Within B2GP-PLYP-D3(BJ)//ωB97X-D3(BJ), dissociative electron attachment to gas-phase Si2H3 yielding H⁻ and SiHSiH (parent molecule: disilenyl radical) (remark: not checked against measurements) is found to have a 0 K thermochemical threshold energy of 1.65 eV.